{"compound": "otherwise Cl-terminated Si(001)-(2×1)", "system": "reaction Si2Cl6(g) → Si2Cl5* + Cl* (dissociative adsorption) at the two atoms of one dimer (bare Si and bare Si), lateral cell size 2.36 nm²", "method": "rev-vdW-DF2//r²SCAN+rVV10", "remark": "r2SCAN+rVV10 missed its lab check on barriers", "activation barrier (from the adsorbed state) [eV]": 0.50, "transition-state energy (relative to the separated reactants) [eV]": -0.21, "reverse barrier [eV]": 1.86, "overall barrier (largest rise from any state to a later one) [eV]": 0.50}
{"compound": "vacant O site in amorphous In–Ga–Zn oxide (In:Ga:Zn = 3:1:2)", "system": "sample size 24 (sites that can act as electron traps), Fermi level at E_C", "method": "HSE", "remark": "a learned potential made the glass; not checked against measurements", "share of sites whose stable charge is +2 [%]": 92, "share of sites whose stable charge is 0 [%]": 8}